Q: What does PBEsol give for CaCu5-type YCu5 [No. 191]?
A: The DOS near E_F (about ±0.2 eV) is 0.554 states/eV per atom.